A disordered solid solution of ZrIrxPd1−xGe (x = 0.75) (space group Pnma) was studied in r2SCAN, where its cell volume per atom equals 16.9 A^3/atom.